Calculated properties

| Formula | Space group | System | Theory | Remark | Directionally averaged hole effective mass (harmonic mean) [mₑ] |
|---|---|---|---|---|---|
| Br2Li4O | I4/mmm | (110) plane strained biaxially by +2% | LDA | doubtful | 2.081 |